Calculated properties

a mean-field microkinetic model on r2SCAN+rVV10//rev-vdW-DF2 (worse than guessing on published processes) predicts that thermal ALD Cu from Cu(hfac)(COD) with subsequent SiH(CH₃)₃ exposures on Cu(111) (doses: 10 Pa for 2 s then 100 Pa for 10 s, with 5 s purges, cod: 1,5-cyclooctadiene, hfac: hexafluoroacetylacetonate) (remark: this model missed its lab check; the precursor already loosens a ligand as it lands; the model has no sink for the precursor's carbon, so any that stays limits growth; self-limited growth, with solid C favoured; growth that counts as self-limited may still rise with the dose) has a net Cu loading per cycle at T = 200 °C of 0.49 atoms/nm².